First-principles data

* a-InGaZnO (In:Ga:Zn = 5:1:3), O atom (bonded to 2 In and 1 Ga; 2.64 Å from the defect) at an O vacancy holding two H (charge 0; as two H on metals; the missing O was bonded to 2 In and 1 Zn; nearest metals In at 2.1 Å, In at 2.1 Å, Zn at 2.2 Å, In at 3.2 Å and Zn at 3.2 Å): DFT (r2SCAN) (remark: such values missed their lab check; a learned potential made the glass) ¹⁷O quadrupolar coupling constant C_Q 5.32 MHz, EFG tensor asymmetry 0.48
* amorphous InGaZnO4, O atom (neighbours Ga at 1.84 Å (which has 4 O), Zn at 1.99 Å (4 O), In at 2.16 Å (5 O); 2.35 Å from the defect) at an O vacancy holding one H (charge +1; as H on metal; the missing O was bonded to 1 In, 1 Ga and 2 Zn; nearest metals Zn at 2.1 Å, Ga at 2.1 Å, In at 2.1 Å, Zn at 2.3 Å and Zn at 3.3 Å): DFT (r2SCAN) (remark: such values missed their lab check; a learned potential made the glass; the sign means little, as η is near 1) ¹⁷O quadrupolar coupling constant C_Q 4.87 MHz, EFG tensor asymmetry 0.84
* a-InGaZnO (In:Ga:Zn = 4:2:3), O atom (bonded to 2 In and 2 Zn at 2.03 to 2.26 Å), defect-free, melt-quenched sample 4: LAK on r2SCAN geometries (remark: such values missed their lab check; a learned potential made the glass) ¹⁷O quadrupolar coupling constant C_Q 2.23 MHz
* amorphous In-Zn oxide (In:Zn = 1:2), O atom (bonded to 1 In and 2 Zn; to 1 In and 3 Zn without the defect; 2.70 Å from the defect) at interstitial H (charge -1; as a hydroxyl; nearest metals Zn at 2.5 Å, Zn at 2.5 Å, Zn at 2.6 Å, Zn at 2.6 Å and In at 2.7 Å): LAK on r2SCAN geometries (remark: such values missed their lab check; a learned potential made the glass; it may ionize in a larger cell; metals trap two of the electrons, and in HSE06 such forms are almost never as stable as charge +1) ¹⁷O quadrupolar coupling constant C_Q 3.50 MHz
* amorphous In-Ga-Zn oxide (In:Ga:Zn = 1:1:2), O atom (bonded to 1 Ga and 2 Zn; 3.40 Å from the defect) at an O vacancy (charge +2; the missing O was bonded to 2 In and 2 Zn; nearest metals Zn at 2.1 Å, In at 2.1 Å, In at 2.5 Å, Zn at 2.7 Å and Zn at 3.3 Å): LAK on r2SCAN geometries (remark: such values missed their lab check; a learned potential made the glass) ¹⁷O quadrupolar coupling constant C_Q 4.36 MHz
* In-Zn-O in the amorphous phase (In:Zn at. ratio 5:1), O atom (bonded to 3 In; to 3 In and 1 Zn without the defect; 2.67 Å from the defect) at interstitial H (charge -1; as H on metal; nearest metals In at 1.9 Å, In at 2.0 Å, In at 2.7 Å, In at 2.9 Å and In at 3.4 Å): DFT (r2SCAN) (remark: such values missed their lab check; a learned potential made the glass; usually not the lowest form at this charge; includes a lasting rearrangement of the glass; the sign means little, as η is near 1) ¹⁷O quadrupolar coupling constant C_Q 4.13 MHz, EFG tensor asymmetry 0.99
* In-Zn-O in the amorphous phase (In:Zn at. ratio 1:3), O atom (bonded to 3 Zn; 2.98 Å from the defect) at an O vacancy (charge 0; the missing O was bonded to 4 Zn; nearest metals Zn at 1.5 Å, Zn at 1.9 Å, Zn at 2.2 Å, Zn at 2.3 Å and Zn at 3.3 Å): LAK on r2SCAN geometries (remark: such values missed their lab check; a learned potential made the glass; includes a lasting rearrangement of the glass) ¹⁷O quadrupolar coupling constant C_Q -3.49 MHz
* amorphous In-Ga-Zn oxide (In:Ga:Zn = 2:2:1), O atom (bonded to 1 In, 1 Ga and 2 Zn at 1.87 to 2.47 Å), defect-free, quenched sample 4: DFT (r2SCAN) (remark: such values missed their lab check; a learned potential made the glass) ¹⁷O quadrupolar coupling constant C_Q 3.83 MHz, EFG tensor asymmetry 0.72
* In-Zn-O in the amorphous phase (In:Zn at. ratio 1:1), O atom (bonded to 4 In at 2.12 to 2.32 Å), defect-free, melt-quenched sample 4: DFT (r2SCAN) (remark: such values missed their lab check; a learned potential made the glass) ¹⁷O quadrupolar coupling constant C_Q -1.62 MHz, EFG tensor asymmetry 0.72
* a-InGaZnO (In:Ga:Zn = 2:1:1), O atom (bonded to 3 In and 1 Ga at 1.88 to 2.65 Å), defect-free, melt-quenched sample 6: DFT (r2SCAN) (remark: such values missed their lab check; a learned potential made the glass) ¹⁷O quadrupolar coupling constant C_Q 2.83 MHz, EFG tensor asymmetry 0.72
* Ga-Zn-O in the amorphous phase (Ga:Zn at. ratio 1:2), O atom (bonded to 2 Ga and 1 Zn at 1.82 to 1.94 Å), defect-free, melt-quenched sample 1: DFT (r2SCAN) (remark: such values missed their lab check; a learned potential made the glass; the sign means little, as η is near 1) ¹⁷O quadrupolar coupling constant C_Q 4.68 MHz, EFG tensor asymmetry 0.92
* a-InGaZnO (In:Ga:Zn = 2:1:2), O atom (bonded to 2 In and 1 Zn at 1.90 to 2.22 Å), defect-free, melt-quenched sample 4: LAK on r2SCAN geometries (remark: such values missed their lab check; a learned potential made the glass; the sign means little, as η is near 1) ¹⁷O quadrupolar coupling constant C_Q 5.10 MHz
* Ga-Zn-O in the amorphous phase (Ga:Zn at. ratio 1:1), O atom (bonded to 2 Ga and 1 Zn at 1.86 to 1.96 Å), defect-free, melt-quenched sample 2: LAK on r2SCAN geometries (remark: such values missed their lab check; a learned potential made the glass) ¹⁷O quadrupolar coupling constant C_Q 4.59 MHz
* a-InGaZnO (In:Ga:Zn = 1:3:6), O atom (bonded to 1 In, 1 Ga and 1 Zn; to 1 In and 2 Ga without the defect; 3.18 Å from the defect) at an O vacancy holding one H (charge +1; as H on metal; the missing O was bonded to 2 In, 1 Ga and 1 Zn; nearest metals In at 1.8 Å, Zn at 2.2 Å, Ga at 2.2 Å, In at 2.5 Å and Zn at 3.4 Å): DFT (r2SCAN) (remark: such values missed their lab check; a learned potential made the glass; includes a lasting rearrangement of the glass) ¹⁷O quadrupolar coupling constant C_Q 3.69 MHz, EFG tensor asymmetry 0.64
* In-Ga-O in the amorphous phase (In:Ga at. ratio 3:1), O atom (bonded to 3 In and 1 Ga; 2.48 Å from the defect) at interstitial H (charge -1; as H on metal; nearest metals In at 1.8 Å, In at 1.9 Å, Ga at 2.8 Å, Ga at 3.2 Å and In at 3.5 Å): DFT (r2SCAN) (remark: such values missed their lab check; a learned potential made the glass; usually not the lowest form at this charge) ¹⁷O quadrupolar coupling constant C_Q 2.40 MHz, EFG tensor asymmetry 0.52
* amorphous In-Ga-Zn oxide (In:Ga:Zn = 3:1:2), O atom (bonded to 2 In, 1 Ga and 1 Zn; to 1 In, 1 Ga and 1 Zn without the defect; 2.64 Å from the defect) at interstitial H (charge -1; as H on metal; nearest metals Ga at 1.6 Å, In at 2.2 Å, Zn at 3.2 Å, Zn at 3.3 Å and Zn at 3.3 Å): HSE06 on r2SCAN geometries (remark: such values missed their lab check; a learned potential made the glass; usually not the lowest form at this charge) ¹⁷O quadrupolar coupling constant C_Q 1.53 MHz